r²SCAN run on β-HfMo2O8 (#15), (001) plane strained biaxially by +1% finished: energy relative to the unstrained cell = 1.598 meV/atom, mean in-plane stress, positive in tension = 1.945 GPa
SCAN run on alpha-NaFeO2-type SrHfN2 (R-3m), -2% biaxial strain in the (0001) plane finished: energy relative to the unstrained cell = 15.98 meV/atom, mean in-plane stress, positive in tension = -8.689 GPa
GFN1-xTB (tight binding) run on w-BN, uniaxially strained by +2.4% along [1-100] finished: energy relative to the unstrained cell = 8.892 meV/atom, uniaxial stress, positive in tension = 19.83 GPa
CHGNet 0.3.0 (machine-learned potential) run on Rb2CsKAg4S4 (#12), +2% biaxial strain parallel to (100), zero out-of-plane strain finished: energy relative to the unstrained cell = 5.531 meV/atom, mean in-plane stress, positive in tension = 1.485 GPa
r²SCAN run on K2CdSnS4 (#121), +1.5% biaxial strain parallel to (110), zero out-of-plane strain finished: energy relative to the unstrained cell = 2.618 meV/atom, mean in-plane stress, positive in tension = 1.054 GPa
PET-OMAD-S (machine-learned potential) run on Mg2Cd3S4Se (#44), (001) plane strained biaxially by +1.5% finished: energy relative to the unstrained cell = 1.448 meV/atom, mean in-plane stress, positive in tension = 0.635 GPa
PET-MAD-S 1.6 (machine-learned potential) run on GaAlB2P4 (#38), (001) plane strained biaxially by -1% finished: energy relative to the unstrained cell = 2.092 meV/atom, mean in-plane stress, positive in tension = -2.170 GPa
PET-OMat-S (machine-learned potential) run on Zn3S2Te (#119), uniaxially strained by -1.5% along [001] finished: energy relative to the unstrained cell = 0.694 meV/atom, uniaxial stress, positive in tension = -0.600 GPa
r²SCAN run on TaAsO5 (#129), uniaxially strained by -2.4% along [110] finished: energy relative to the unstrained cell = 3.667 meV/atom, uniaxial stress, positive in tension = -3.771 GPa
GGA-PBEsol run on SrO2 (#15), (001) plane strained biaxially by -1.5% finished: energy relative to the unstrained cell = 3.209 meV/atom, mean in-plane stress, positive in tension = -2.114 GPa
r²SCAN run on In2BiSbSe4 (#10), (001) plane strained biaxially by -1.6% finished: energy relative to the unstrained cell = 2.962 meV/atom, mean in-plane stress, positive in tension = -1.074 GPa
GGA-PBEsol run on AlSb, uniaxially strained by -2% along [111] finished: energy relative to the unstrained cell = 3.358 meV/atom, uniaxial stress, positive in tension = -1.800 GPa
PET-MAD-S 1.6 (machine-learned potential) run on GaN, shear strain of +2.25% between the [1-100] and [11-20] directions finished: energy relative to the unstrained cell = 1.927 meV/atom, shear stress = 2.456 GPa
GGA-PBEsol run on InGa2AlO6 (#148), (0001) plane strained biaxially by +1.5% finished: energy relative to the unstrained cell = 6.878 meV/atom, mean in-plane stress, positive in tension = 6.818 GPa
GGA-PBEsol run on AgCNS (#160), uniaxial ε_[1-100] = +1.5%, ε⊥ = 0 finished: energy relative to the unstrained cell = 0.482 meV/atom, uniaxial stress, positive in tension = 0.471 GPa
r²SCAN run on AlB2N3 (I-4m2), +2.25% biaxial strain in the (110) plane finished: energy relative to the unstrained cell = 13.06 meV/atom, mean in-plane stress, positive in tension = 12.77 GPa